Computed values

Compound; Space group; Method; Result; observed
monoclinic Ge2 In1 O7 Sc1; No. 5; PBE; "orientationally averaged electronic relative permittivity εr,∞ 3.913; direction-averaged n(0) 1.978"; -
cubic ordered Cs0.25Rb0.75Cl; No. 229; PBEsol; "orientationally averaged electronic relative permittivity εr,∞ 2.807; direction-averaged n(0) 1.675; birefringence Δn (ne − no) 0.000"; -
cubic Na2 Nb1 O6 Ta1; No. 225; PBEsol; "orientationally averaged electronic relative permittivity εr,∞ 5.692; direction-averaged n(0) 2.386; birefringence Δn (ne − no) 0.000"; -
rhombohedral lutetia; No. 167; r2SCAN; "orientationally averaged electronic relative permittivity εr,∞ 3.977; direction-averaged n(0) 1.994; birefringence Δn (ne − no) -0.057"; "Lu2O3 (C, Ia-3): refractive index = 1.927 (at 589 nm); Lu2O3 (Ia-3): electronic permittivity = 4"
Na2SbPN4; I-4; PBEsol; "orientationally averaged electronic relative permittivity εr,∞ 4.878; direction-averaged n(0) 2.208; birefringence Δn (ne − no) 0.038"; -
tetragonal ordered Sc0.5In0.5N; No. 141; PBEsol; orientationally averaged electronic relative permittivity εr,∞ 9.543; -
monoclinic Ge1 N4 Si1 Sn1; No. 9; PBEsol; "orientationally averaged electronic relative permittivity εr,∞ 5.893; direction-averaged n(0) 2.428"; -
zinc-blende aluminum phosphide; No. 216; PBEsol; "orientationally averaged electronic relative permittivity εr,∞ 8.321; direction-averaged n(0) 2.885; birefringence Δn (ne − no) 0.000"; electronic permittivity = 7.54, refractive index = 3 (zincblende, at 500 nm)